Simulation summary

The (001) surface of PdAg2 [I4/mmm] was studied in r2SCAN+rVV10, where its workfunction equals 4.41 eV. The (110) surface of Co₃B [Pnma, #62] was studied in r²SCAN, where its workfunction equals 4.96 eV. Within r²SCAN, the (110) surface of Mg₃Pt₁₇Ga₄ [Pmmm, #47] is found to have a workfunction of 4.95 eV. Within r²SCAN, the (001) surface of CrFe₃As₄ [P4̄2m, #111] is found to have a workfunction of 5.19 eV. When Ni2Si (Pnma) is measured, the work function is 4.79 eV (polycrystal). The (0001) surface of Ni₂Si [P3̄m1, #164] (ISPIN = 1) was studied in r²SCAN, where its workfunction equals 4.66 eV. Within r²SCAN, the (001) surface of NdRuSi₂ [P2₁/m, #11] is found to have a workfunction of 4.42 eV. The (101̄4) surface of Zr₅Si₂C₂N₆ [R3̄m, #166] was studied in r²SCAN, where its workfunction equals 3.32 eV. Within r2SCAN+rVV10, the (112) surface of TaFeP [Pnma, #62] (ISPIN = 1) is found to have a workfunction of 4.49 eV. The (0001) surface of Zr₅Mo₂Ge₂C₆ [P6₃/mmc, #194] was studied in LDA, where its workfunction equals 5.59 eV. The (112) surface of TiAl₂Ge [I4/mmm, #139] was studied in r²SCAN, where its workfunction equals 4.28 eV. The (101̄2) surface of FeV₃N₄ [P6₃/mmc, #194] was studied in r²SCAN, where its workfunction equals 4.22 eV. Within r²SCAN, the (001) surface of Rb2Co3Ga13 [Pmma] (no spin) is found to have a workfunction of 1.45 eV. The (110) surface of WGa₄ [Im3̄m, #229] was studied in r²SCAN, where its workfunction equals 4.57 eV. The (112̄0) surface of C14 HfAl₂ [P6₃/mmc, #194] was studied in r²SCAN, where its workfunction equals 4.32 eV. The (100) surface of TcSi [Pm3̄m, #221] was studied in r²SCAN, where its workfunction equals 4.88 eV. Within r²SCAN, the (001) surface of TiMo₂In [P4/nmm, #129] is found to have a workfunction of 3.56 eV. The (111) surface of CoGaAl2 [P42/mnm] (no spin) was studied in r2SCAN+rVV10, where its workfunction equals 4.50 eV. The (403̄) surface of Nb₂PtTe₆ [C2/m, #12] was studied in r2SCAN+D4, where its workfunction equals 4.88 eV. Within PBEsol, the (11-20) surface of ZrTiTc [P3m1] is found to have a workfunction of 4.12 eV. Within r²SCAN, the (311̄) surface of Zr₂Ta₂C₃ [C2/m, #12] is found to have a workfunction of 3.79 eV. The (0001) surface of Sr2La3Ge3 [P63/mcm] was studied in r²SCAN, where its workfunction equals 2.11 eV. Within r²SCAN, the (010) surface of Y₂Co₃Al₉ [Cmcm, #63] (ISPIN = 1) is found to have a workfunction of 3.35 eV. Within r²SCAN, the (110) surface of HfTa2N [P4/nmm] is found to have a workfunction of 4.03 eV. In the lab, NbSi2 (P6222) shows a work function of 4.34 eV. Within r²SCAN, the (224̄3) surface of C40 NbSi₂ is found to have a workfunction of 4.40 eV. Within r²SCAN, the (110) surface of AgMnS2 [I-42d] is found to have a workfunction of 5.78 eV. The (0001) surface of Hf₅Ta₂C₆O₂ [P3̄m1, #164] was studied in PBEsol, where its workfunction equals 5.27 eV. The (221) surface of Ti₂MnFe [Fm3̄m, #225] was studied in r²SCAN, where its workfunction equals 3.73 eV. The (110) surface of HfAl₂Si [I4/mmm, #139] was studied in r²SCAN, where its workfunction equals 4.04 eV. Within r²SCAN, the (011̄1) surface of HfCu₂As₂ [P3̄m1, #164] is found to have a workfunction of 4.29 eV. Within r²SCAN, the (010) surface of Ta₄RePt₂ [P2₁/m, #11] is found to have a workfunction of 4.71 eV. The (001) surface of FePd₁₃ [C2/m, #12] was studied in r²SCAN, where its workfunction equals 4.81 eV. Within LDA, the (01-15) surface of NiAlO2 [R-3m] (no spin) is found to have a workfunction of 4.96 eV.